Computed values

Compound, System, Functional, Remark, Orders of magnitude by which uptake on W(110) is faster than on Si3N4 at 150 °C, Orders of magnitude by which uptake on W(110) is faster than on Si3N4 at 250 °C, Orders of magnitude by which uptake on W(110) is faster than on Si3N4 at 350 °C
pristine W(110) compared with an amorphous Si3N4 surface carrying 4.3 NH2 and 4.3 NH groups per nm², "initial uptake of Mo(CO)6 after the inhibitor 1,3-dimethylimidazol-2-ylidene (100 Pa; a layer with a one-molecule gap in each cell wherever it stays), partial pressure of the precursor: 10 Pa", transition-state theory on rev-vdW-DF2//r²SCAN+rVV10 (no better than guessing on published processes), "this method missed its lab check on sticking probabilities; first steps on ideal surfaces, not a film's selectivity; one patch of a glass that a learned potential made; the slab has a lower form; this approach missed its lab check on selectivity; uptake on W(110) may be too high", 13.2, 11.5, 10.3